DFT results

GFN1-xTB (tight binding) gives Ge5Si (space group Imm2) (remark: doubtful: the gap is so narrow that the bands may be inverted) a m_e* of 0.28 mₑ.
PBEsol predicts that CdAgPO4 (space group Cmcm) (-1.5% biaxial strain parallel to (001), zero out-of-plane strain) has a m_e* of 0.36 mₑ.
r2SCAN gives the scandium niobium oxide ScNbO4 (space group P21) (remark: doubtful) a m_e* of 2.96 mₑ.
r2SCAN predicts that the zinc nickel oxide Zn2NiO3 (space group P-3m1) has a m_e* of 0.25 mₑ.